Computed values

RhAuIn₄, (101)-oriented film, about 7 Å thick ({111} on the underlying cubic axes) | v2-sregTM (remark: doubtful) | density of states within about 0.2 eV of the Fermi level: 0.507 states/eV per atom
(11-20)-oriented CoAu₂CuSn₄ surface in P3m1, No. 156, 4.1 Å film | r2SCAN+rVV10 | density of states within about 0.2 eV of the Fermi level: 0.542 states/eV per atom
Mg2ZrTi, (110) film, about 8 Å thick, with Zn for the outermost Mg | r2SCAN | density of states within about 0.2 eV of the Fermi level: 0.916 states/eV per atom
(111)-oriented Sc₂Ni₆B surface in Fm-3m, No. 225, 4.3 Å film | HSE06 | density of states within about 0.2 eV of the Fermi level: 0.269 states/eV per atom
Hf₂CoGe₂ in P4/mbm, No. 127 | LDA | density of states within about 0.2 eV of the Fermi level: 0.514 states/eV per atom
(001)-oriented Ti₂VC₂ surface in C2/m, No. 12, 22.1 Å film | HSE06 | density of states within about 0.2 eV of the Fermi level: 0.399 states/eV per atom
VGa₃ in I4/mmm, No. 139 | HSE06 | density of states within about 0.2 eV of the Fermi level: 0.116 states/eV per atom
(100)-oriented V₄Rh₅ surface in I4/mmm, No. 139, 8.0 Å film | r2SCAN+D3(BJ) | density of states within about 0.2 eV of the Fermi level: 1.272 states/eV per atom
MnP-type IrSi in Pnma, (110) surface, 5.6 Å film | r2SCAN+D3(BJ) | density of states within about 0.2 eV of the Fermi level: 0.555 states/eV per atom
MgScZr₂, (110)-oriented film, about 9 Å thick, with Cd for the outermost Mg | r2SCAN | density of states within about 0.2 eV of the Fermi level: 1.339 states/eV per atom
(010)-oriented La₂Fe₂Al₂C surface in C2/m, No. 12, 6.3 Å film | r2SCAN+rVV10 | density of states within about 0.2 eV of the Fermi level: 0.950 states/eV per atom
LaAu2GaSi in P4/nmm | r2SCAN | density of states within about 0.2 eV of the Fermi level: 0.348 states/eV per atom